First-principles data

r2SCAN gives the (10-10) surface of AgAlO2 [P63/mmc] a specific surface energy of 1.0 J/m^2.

r2SCAN gives the (11-20) surface plane of Tc3PaB2 [P6/mmm] a specific surface energy of 2.0 J/m^2.

r2SCAN predicts that the (110) surface of PrRu2Si2 [Fddd] has a specific surface energy of 1.6 J/m^2.

r2SCAN predicts that the (11-20) surface plane of ZnPt8 [R-3] has a specific surface energy of 1.9 J/m^2.

r2SCAN predicts that the (010) surface plane of TaGaCa2O6 [P21/c] has a specific surface energy of 1.4 J/m^2.

r²SCAN+rVV10 predicts that the (132) surface of Li2Ca6Mg3ZrS12 [Cm] has a specific surface energy of 0.6 J/m^2.

r2SCAN gives the (101) surface plane of AlMnTa [Cmcm] a specific surface energy of 2.4 J/m^2.

r2SCAN predicts that the (110) surface of Cu2Ga2SeS3 [C2] has a specific surface energy of 0.5 J/m^2.

r²SCAN+rVV10 predicts that the (101) surface plane of BiLi7S2 [P41212] has a specific surface energy of 0.6 J/m^2.

r2SCAN gives the (0001) surface plane of W3HfNaSi8N16 [P-6m2] a specific surface energy of 0.3 J/m^2.

r2SCAN predicts that the (10-11) surface of CsTe2O6 [R-3m] has a specific surface energy of 0.6 J/m^2.

r²SCAN+rVV10 gives the (101) surface plane of Al4GaN5 [P21] a specific surface energy of 2.6 J/m^2.

r2SCAN gives the (130) surface plane of NiPa [Cmcm] (spin polarization neglected) a specific surface energy of 1.9 J/m^2.

r²SCAN+rVV10 predicts that the (0001) surface plane of In2La3KTe3 [P3m1] has a specific surface energy of 0.5 J/m^2.

r2SCAN gives the (110) surface plane of Cu2SiSe2S [Cc] a specific surface energy of 0.3 J/m^2.

r²SCAN+rVV10 predicts that the (213) surface plane of Cu2LiSbS4 [I-42m] (remark: may be polar) has a specific surface energy of 0.6 J/m^2.